Calculated properties

crystal & space group & theory & result \\
\hline
nickel germanide (Ni$_{3}$Ge$_{2}$) & R$\bar{3}$m & r2SCAN & cell volume per atom 12.9 Å³/atom \\
zirconium niobium telluride (ZrNbTe$_{3}$) & C2/m & r²SCAN+rVV10 & Im ε$_{inter}$ at ħω = 3 eV 16; Im ε$_{inter}$ at ħω = 5 eV 12 \\
intermetallic Co$_{4}$AgGa$_{5}$ & P4/mmm & r2SCAN & 4p-projected electron count per Ga site in the occupied bands 2.4; mean energy of the filled gallium 4p states measured from the Fermi level -4.59 eV \\
radium calcium yttrium oxide (RaCa$_{2}$Y$_{6}$O$_{12}$) & P$\bar{6}$ & r2SCAN & ⟨q$_{Bader}$⟩(Ra) 1.56 e; ⟨q$_{Bader}$⟩(Ca) 1.58 e; ⟨q$_{Bader}$⟩(Y) 2.18 e; ⟨q$_{Bader}$⟩(O) -1.49 e \\
PtAsS$_{4}$ & C2/m & r²SCAN+rVV10 & ⟨q$_{Bader}$⟩(Pt) 0.55 e; ⟨q$_{Bader}$⟩(As) 0.99 e; ⟨q$_{Bader}$⟩(S) -0.39 e \\
Au2ZnAl2 & Pmmn & r2SCAN & spectral width of the indefinite-permittivity range 0.00 eV; ⟨ε$_{2}$^inter⟩ (800–2500 nm) 22 \\
intermetallic Ni$_{6}$GaAl$_{3}$ & P2$_{1}$/m & r2SCAN & resistivity × MFP, worst axis 12.8 ×10⁻¹⁶ Ω m² \\
C$_{8}$H$_{4}$Cl$_{2}$CuN$_{2}$S$_{4}$ & C2/m & r²SCAN+rVV10 & E$_{f}$ 0.03 eV per atom \\